Relaxed structures from a DFT study of BF3 adsorbed on Si(111), with one Cl on each top Si atom

They can include metastable forms and reference structures, such as a clean host or a free molecule. Learned potentials proposed many of the starting structures, and made any amorphous part.

A slab (BCl9F3H9Si54), relaxed in r2SCAN+rVV10 with the first 27 atoms held:
76
Lattice="11.531 0 0 -5.7655 9.9862 0 0 0 28" pbc="T T F"
H 1.921 1.11 5
H 5.765 1.11 5
H 9.609 1.11 5
H 0 4.439 5
H 3.843 4.439 5
H 7.687 4.439 5
H -1.922 7.767 5
H 1.921 7.767 5
H 5.765 7.767 5
Si 1.922 1.11 6.495
Si 5.766 1.11 6.495
Si 9.609 1.11 6.495
Si 0 4.438 6.495
Si 3.844 4.438 6.495
Si 7.687 4.438 6.495
Si -1.922 7.767 6.495
Si 1.922 7.767 6.495
Si 5.766 7.767 6.495
Si 0 0 7.28
Si 3.844 0 7.28
Si 7.687 0 7.28
Si -1.922 3.329 7.28
Si 1.922 3.329 7.28
Si 5.766 3.329 7.28
Si -3.844 6.657 7.28
Si 0 6.657 7.28
Si 3.844 6.657 7.28
Si 3.845 -0.001 9.629
Si 7.688 0 9.629
Si -1.922 3.328 9.629
Si 1.922 3.328 9.628
Si 5.767 3.328 9.629
Si -3.843 6.657 9.628
Si 0 6.657 9.629
Si 3.844 6.657 9.629
Si -5.765 9.985 9.628
Si 0.001 2.218 10.414
Si 3.845 2.218 10.414
Si 7.689 2.218 10.417
Si -1.921 5.547 10.414
Si 1.923 5.547 10.414
Si 5.767 5.547 10.415
Si -3.843 8.876 10.415
Si 0.001 8.876 10.417
Si 3.844 8.876 10.417
Si 0 2.218 12.768
Si 3.846 2.218 12.769
Si 7.688 2.218 12.773
Si -1.923 5.548 12.769
Si 1.923 5.549 12.769
Si 5.768 5.548 12.77
Si -3.843 8.874 12.769
Si 0.002 8.876 12.773
Si 3.844 8.876 12.773
Si 1.923 1.108 13.535
Si 5.767 1.109 13.545
Si 9.611 1.109 13.545
Si 0.001 4.438 13.534
Si 3.845 4.437 13.535
Si 7.689 4.437 13.542
Si -1.92 7.766 13.542
Si 1.923 7.766 13.545
Si 5.767 7.766 13.542
Cl 1.925 1.1 15.599
Cl 5.76 1.113 15.605
Cl 9.621 1.113 15.606
Cl -0.007 4.441 15.598
Cl 3.854 4.44 15.599
Cl 7.69 4.437 15.603
Cl -1.92 7.766 15.603
Cl 1.925 7.754 15.606
Cl 5.769 7.765 15.603
F 0.782 2.677 18.307
F 3.055 2.674 18.321
B 1.919 3.332 18.301
F 1.921 4.644 18.307
